Simulation summary

| formula | space group | system | method | depairing current density without defects [MA/cm²] |
|---|---|---|---|---|
| BaN6Re3 | P-62m, hexagonal | spin-orbit: if heavy | derived from Eliashberg theory (on r²SCAN's linear response, with PBEsol's spin-orbit correction) | 0.00 |
| HfNb4N | I4/mmm | spin-orbit: if heavy | derived from Eliashberg theory (on r²SCAN's linear response, with PBEsol's spin-orbit correction) | 54 |
| Rh2Te | I4/mmm, tetragonal | spin-orbit: if heavy | derived from Eliashberg theory (on r²SCAN's linear response, with PBEsol's spin-orbit correction) | 1 |
| BiNb9 | P4/mmm, tetragonal | spin-orbit: if heavy | derived from Eliashberg theory (on r²SCAN's linear response, with PBEsol's spin-orbit correction) | 87 |